We ran ωB97M-V//ωB97X-D3(BJ) on the gas-phase electron-impact dissociative ionization e + ZrClBr3 → ZrBr3⁺ + Cl + 2e (remark: not checked against measurements) and found that its thermochemical threshold at 0 K is 12.58 eV. We ran ωB97M-V//ωB97X-D3(BJ) on the ion-pair process e⁻ + Mo(CO)2(NO) → [Mo(CO)(NO)]⁻ + [CO]⁺ + e⁻ (gas phase) (remark: not checked against measurements; unsure, as CCSD(T) disagrees; spin-contaminated) and found that its thermochemical threshold at 0 K is 14.53 eV. We ran PBE0-D3(BJ)//ωB97X-D3(BJ) on the gas-phase dissociative electron attachment e⁻ + Al(CH2tBu)Cl2 → Al(CH2tBu)Cl + Cl⁻ (remark: not checked against measurements) and found that its thermochemical threshold at 0 K is 1.43 eV. We ran CCSD(T)//ωB97X-D3(BJ) on NiCl2⁻ formation through loss of neutral C2H4 in DEA to gaseous NiCl2(C2H4) (remark: not checked against measurements) and found that its thermochemical threshold at 0 K is -2.40 eV. We ran r2SCAN-D4//ωB97X-D3(BJ) on the gas-phase dissociative electron attachment e⁻ + BO(OH) → BO + OH⁻ (remark: not checked against measurements) and found that its thermochemical threshold at 0 K is 4.30 eV. When the gas-phase ion-pair formation e⁻ + GeHMe2Cl → GeHMeCl⁺ + CH3⁻ + e⁻ is calculated with B2GP-PLYP-D3(BJ)//ωB97X-D3(BJ) (remark: not checked against measurements), the thermochemical threshold at 0 K is 10.79 eV. We ran PBE0-D3(BJ)//ωB97X-D3(BJ) on ion-pair production in the gas phase (e + BF2(OH) → BF(OH)⁺ + F⁻ + e) (remark: not checked against measurements) and found that its thermochemical threshold at 0 K is 11.55 eV. We ran ωB97M-V//ωB97X-D3(BJ) on the gas-phase dissociative electron attachment e⁻ + SiH2Et2 → SiHEt2 + H⁻ (remark: not checked against measurements) and found that its thermochemical threshold at 0 K is 3.24 eV. We ran ωB97M-V//ωB97X-D3(BJ) on the gas-phase dissociative ionization e⁻ + Se(SiMe3)2 → Se(SiMe3)⁺ + SiMe3 + 2 e⁻ (remark: not checked against measurements) and found that its thermochemical threshold at 0 K is 12.01 eV. When the gas-phase dissociative ionization e⁻ + IrO2H → IrO2⁺ + H + 2 e⁻ is calculated with B2GP-PLYP-D3(BJ)//ωB97X-D3(BJ) (remark: not checked against measurements), the thermochemical threshold at 0 K is 13.68 eV. We ran PBE0-D3(BJ)//ωB97X-D3(BJ) on the gas-phase dissociative electron attachment e⁻ + TeHCl → TeCl⁻ + H (remark: not checked against measurements) and found that its thermochemical threshold at 0 K is 0.24 eV. We ran r2SCAN-D4//ωB97X-D3(BJ) on the gas-phase DEA reaction CH2FBr + e⁻ → CH2Br⁻ + F (remark: not checked against measurements) and found that its thermochemical threshold at 0 K is 3.83 eV. When the gas-phase dissociative ionization e⁻ + CrO2H(OiPr) → Cr(O)H(OiPr)⁺ + O + 2 e⁻ is calculated with B2GP-PLYP-D3(BJ)//ωB97X-D3(BJ) (remark: not checked against measurements; the double hybrid and the other functionals disagree; spin-contaminated), the thermochemical threshold at 0 K is 15.45 eV. We ran ωB97M-V//ωB97X-D3(BJ) on the gas-phase EI fragmentation pathway ZrClBr3 + e⁻ → ZrBr3 + Cl⁺ + 2e⁻ (remark: not checked against measurements) and found that its thermochemical threshold at 0 K is 17.81 eV. We ran ωB97M-V//ωB97X-D3(BJ) on the gas-phase dissociative ionization e⁻ + CoOBr → CoO⁺ + Br + 2 e⁻ (remark: not checked against measurements) and found that its thermochemical threshold at 0 K is 12.00 eV. When the gas-phase dissociative electron attachment e⁻ + MeNO2 → NO2 + CH3⁻ (parent molecule: nitromethane) is calculated with r2SCAN-D4//ωB97X-D3(BJ) (remark: not checked against measurements), the thermochemical threshold at 0 K is 2.37 eV.